Simulation summary

α-Al2O3 (space group R-3c), interstitial C, charge -2, no free-carrier scattering, 1e20 defects/cm³, averaged over directions; HSE06 (partly with r2SCAN force constants) + T-matrix and Boltzmann transport (remark: the same calculation in r2SCAN missed its lab check on dopants that give free carriers; the defect's scattering is probably a little low); reduction of the lattice thermal conductivity at 300 K: 30 %; added thermal resistivity at 300 K: 11 m K/kW
α-gallium(III) oxide (space group #167), Mg in an interstitial position, defect charge +2, conc. 1E20 cm-3, w/o free-carrier scattering, directional avg.; HSE06 (partly with r2SCAN force constants) + T-matrix and Boltzmann transport (remark: the same calculation in r2SCAN missed its lab check on dopants that give free carriers; the defect's scattering is probably a little low); reduction of the lattice thermal conductivity at 300 K: 18 %; added thermal resistivity at 300 K: 15 m K/kW
bromellite (beryllia), B in an interstitial position, defect charge +3, conc. 1E20 cm-3, w/o free-carrier scattering, directional avg.; r2SCAN + T-matrix and Boltzmann transport (remark: this method missed its lab check on dopants that give free carriers; the defect's scattering is probably a little low); reduction of the lattice thermal conductivity at 300 K: 60 %; added thermal resistivity at 300 K: 4.2 m K/kW
monoclinic zirconium dioxide, oxygen monovacancy (V_O), O site with CN = 3, defect charge 0, defect conc. 1E20/cm3, direction-averaged; PBEsol (partly with r2SCAN force constants) + T-matrix and Boltzmann transport (remark: the same calculation in r2SCAN missed its lab check; the change in the bonds probably reaches beyond the atoms calculated; the host's anharmonic force constants fit less well than usual; a lower structure may have been missed; this charge state may not be the stable one); reduction of the lattice thermal conductivity at 300 K: 10 %; added thermal resistivity at 300 K: 11 m K/kW
C (space group Fd-3m), interstitial Li, neutral, 1 unpaired electron, 1e20 defects/cm³; HSE06 (partly with r2SCAN force constants) + T-matrix and Boltzmann transport (remark: the same calculation in r2SCAN missed its lab check; leaves out scattering by the defect's spin or reorientation; from a small supercell, whose images affect the defect strongly); reduction of the lattice thermal conductivity at 300 K: 56 %; added thermal resistivity at 300 K: 0.50 m K/kW
periclase (magnesia), As substitutional on Mg, uncharged, spin moment 1 μB per defect, 1e20 defects per cm³; HSE06 (partly with r2SCAN force constants) + T-matrix and Boltzmann transport (remark: the same calculation in r2SCAN missed its lab check; leaves out scattering by the defect's spin or reorientation); reduction of the lattice thermal conductivity at 300 K: 32 %; added thermal resistivity at 300 K: 8.4 m K/kW